Simulation summary

1. InGaTe in P3m1: HSE06 hybrid DFT net magnetic moment 0.00 μB/atom